Computed values

According to DFT (r2SCAN), Al on Ba's site in tetragonal BaTiO3 in P4mm (remark: the perfect host is probably unstable at 0 K) has a d_min(Al–O), q = +1 of 1.82 angstrom and an off-centre displacement of the Al atom at charge +1 of 1.40 angstrom.